Formula  Symmetry  Case  Theory  Computed band gap Eg [eV]
trigonal AlPbO3  P-31m  -0.5% uniaxial strain parallel to [11-20]  AM05  0.37